Calculated properties

formula & symmetry & case & functional & remark & result \\
\hline
K$_4$H$_2$ClBr & P2/m & +3% biaxial strain in the (001) plane & r2SCAN+D4 & - & strain energy 3.982 meV per atom; mean biaxial stress (tension positive) 0.724 GPa \\
CdAlSbSe & R3m & -3% biaxial strain in the (0001) plane, other dimensions held & MS2 & - & strain energy 21.85 meV per atom; mean biaxial stress (tension positive) -4.284 GPa \\
Li2TaNbO6 & Amm2 & +0.5% biaxial strain in the (001) plane & PET-OMat-S (machine-learned potential) & - & strain energy 0.304 meV per atom; mean biaxial stress (tension positive) 0.699 GPa \\
Sn$_3$S$_2$Se$_4$ & P$\bar{3}$m1 & +1.5% biaxial strain in the (0001) plane & r2SCAN+rVV10 & - & strain energy 4.751 meV per atom; mean biaxial stress (tension positive) 1.962 GPa \\
Cd4SnGeO8 & C2/m & +1% biaxial strain in the (010) plane & r2SCAN & - & strain energy 1.704 meV per atom; mean biaxial stress (tension positive) 2.056 GPa \\
RbY$_2$InS$_4$ & P$\bar{6}$m2 & +1% biaxial strain in the (11-20) plane & r2SCAN & - & strain energy 1.529 meV per atom; mean biaxial stress (tension positive) 0.914 GPa \\
CoSn2 & I4/mcm & -1.2% uniaxial strain along [100] & PET-OMat-S (machine-learned potential) & - & strain energy 1.337 meV per atom; σ$_{uniaxial}$ (tensile > 0) -1.971 GPa \\
Co2HfGa & P4/mmm & +1.5% biaxial strain in the (001) plane & PBEsol & doubtful & strain energy 3.482 meV per atom \\
GaAlSSe2 & Cc & -1.5% biaxial strain in the (001) plane & PET-MAD-S 1.6 (machine-learned potential) & - & strain energy 3.142 meV per atom; mean biaxial stress (tension positive) -1.426 GPa \\
YNbO$_4$ & P2/c & -2.4% uniaxial strain along [100] & r2SCAN & - & strain energy 5.475 meV per atom; σ$_{uniaxial}$ (tensile > 0) -5.913 GPa \\
Ag$_2$HgSnS$_4$ & I$\bar{4}$2m & -1% uniaxial strain along [001] & vdW-DF2 & - & strain energy 0.185 meV per atom; σ$_{uniaxial}$ (tensile > 0) -0.195 GPa \\
ZnO2 & Pa-3 & +3% biaxial strain in the (001) plane & LDA+U & - & strain energy 13.90 meV per atom; mean biaxial stress (tension positive) 8.787 GPa \\
CuHg2InTe4 & Cm & +3.6% biaxial strain in the (010) plane & MACE-MPA-0 (machine-learned potential) & - & strain energy 16.32 meV per atom; mean biaxial stress (tension positive) 2.094 GPa \\
Ge3Si & R3m & +1% biaxial strain in the (0001) plane & Tersoff (force field) & - & strain energy 2.580 meV per atom; mean biaxial stress (tension positive) 1.858 GPa \\
Ba$_5$Ta$_4$O$_{15}$ & P$\bar{3}$m1 & +3% biaxial strain in the (0001) plane & PBEsol & - & strain energy 20.48 meV per atom; mean biaxial stress (tension positive) 7.462 GPa \\
GeBiTe$_3$ & R$\bar{3}$ & +4.5% uniaxial strain along [1-100], other dimensions held & rVV10 & - & strain energy 11.62 meV per atom; σ$_{uniaxial}$ (tensile > 0) 2.274 GPa \\